{"formula": "LiCu3Al4O8", "sg": "C2", "case": "Ge substituting for Al (site 1 of 3), 1 in 8", "xc": "PBE+D3", "remark": "doubtful: it includes the strain energy of another functional's geometry", "energy of substitution [eV]": 5.28}
{"formula": "HfTa2Nb3N6", "sg": "Pm", "case": "zirconium on the niobium site (site 1 of 3), 1 of 6 replaced", "xc": "PET-MAD-S 1.6 (machine-learned potential)", "energy of substitution [eV]": -1.33}
{"formula": "α-Ta", "case": "substitutional scandium atom, 1 of 32 replaced", "xc": "DFT (PBEsol)", "energy of substitution [eV]": 0.80}
{"formula": "TaSe2", "sg": "P6_3/mmc", "case": "vanadium on the tantalum site, 1 of 8 replaced", "xc": "PBE+D3(BJ)", "energy of substitution [eV]": 0.39}
{"formula": "ordered AlP0.75As0.25", "sg": "R3m", "case": "germanium on the arsenic site, 1 of 4 replaced", "xc": "DFT (PBEsol)", "energy of substitution [eV]": 1.75}
{"formula": "CdZn2S3", "sg": "P3m1", "case": "antimony on the cadmium site, 1 of 4 replaced", "xc": "DFT (PBEsol)", "energy of substitution [eV]": 2.68}
{"formula": "MgO", "case": "indium on the magnesium site, 1 of 16 replaced", "xc": "DFT (PBEsol)", "energy of substitution [eV]": 5.56}
{"formula": "BaMg2Bi2", "sg": "P-3m1", "case": "cesium on the barium site, 1 of 6 replaced", "xc": "PET-OMat-S (machine-learned potential)", "energy of substitution [eV]": 1.59}
{"formula": "ordered AlP0.5As0.5", "sg": "Cm", "case": "zinc on the aluminum site (next to 1 As and 3 P), biaxially strained by -3.6% in the (11-20) plane ({110} in cubic notation), substituted fraction 1/18", "xc": "PET-OMat-S (machine-learned potential)", "energy of substitution [eV]": 0.91}
{"formula": "Al3B2P2As3", "sg": "R3m", "case": "silicon on the phosphorus site (next to 1 B), 1 of 6 replaced", "xc": "DFT-LDA", "remark": "doubtful: it includes the strain energy of another functional's geometry", "energy of substitution [eV]": 2.16}
{"formula": "Ga4Se3S", "sg": "P3m1", "case": "Br substituting for S, 1 in 4", "xc": "revPBE+D3(BJ)", "remark": "doubtful: it includes the strain energy of another functional's geometry", "energy of substitution [eV]": 1.14}
{"formula": "SiCO4", "sg": "C222_1", "case": "gallium on the carbon site, 1 of 4 replaced", "xc": "SCAN", "remark": "doubtful: it includes the strain energy of another functional's geometry", "energy of substitution [eV]": 0.32}
{"formula": "SiC", "sg": "I-4m2", "case": "aluminum on the silicon site, 1-in-16 doping, with +0.5% equibiaxial strain parallel to (001)", "xc": "SevenNet-0 (machine-learned potential)", "energy of substitution [eV]": 0.74}
{"formula": "cubic SrTiO3", "sg": "Pm-3m", "case": "Ta substituting for Ti, 1 in 8", "xc": "r2SCAN+D3(BJ)-ATM", "remark": "doubtful", "energy of substitution [eV]": 0.73}
{"formula": "ZnSiCS", "sg": "R3m", "case": "As substituting for C, 1 in 7", "xc": "PET-OMAD-S (machine-learned potential)", "energy of substitution [eV]": -1.34}
{"formula": "SbSBr", "sg": "Pnma", "case": "Cl substituting for Br, 1 in 8", "xc": "PBE+D3(BJ)", "energy of substitution [eV]": -0.12}
{"formula": "ordered In1.5Ga0.5O3", "sg": "R3", "case": "tin on the indium site (site 3 of 3), 1 of 12 replaced", "xc": "PET-OMat-S (machine-learned potential)", "energy of substitution [eV]": 0.30}
{"formula": "CoRhAl6", "sg": "P-6m2", "case": "Sn substituting for Al (next to 3 Rh), 1 in 24", "xc": "DFT (PBEsol)", "remark": "doubtful: it includes the strain energy of another functional's geometry", "energy of substitution [eV]": 1.82}
{"formula": "Al2AsSb", "sg": "P-4m2", "case": "Ge substituting for As, 1 in 8", "xc": "MACE-MPA-0 (machine-learned potential)", "energy of substitution [eV]": 1.22}
{"formula": "beta-Si3N4", "sg": "P6_3/m", "case": "oxygen on the nitrogen site (site 1 of 2), 1 of 16 replaced", "xc": "DFT (PBE)", "remark": "doubtful: it includes the strain energy of another functional's geometry", "energy of substitution [eV]": 1.16}
{"formula": "LiPF6", "sg": "R-3", "case": "Sn substituting for P, under +3% of biaxial strain in the (0001) plane (on the ordered crystal's own axes), 1 in 4", "xc": "PET-OMat-S (machine-learned potential)", "energy of substitution [eV]": 3.55}
{"formula": "ordered Ge0.5Si0.5O2", "sg": "P-42_1m", "case": "aluminum on the germanium site, 1 of 4 replaced", "xc": "DFT-LDA", "energy of substitution [eV]": -2.23}
{"formula": "PtPdSi", "sg": "F-43m", "case": "gold on the palladium site, 1 of 8 replaced", "xc": "DFT (PBE)", "remark": "doubtful", "energy of substitution [eV]": 1.28}
{"formula": "TiSnS2Te2", "sg": "P3m1", "case": "phosphorus on the sulfur site (next to 3 Sn), 1 of 8 replaced", "xc": "PBE+D3(BJ)", "energy of substitution [eV]": 1.03}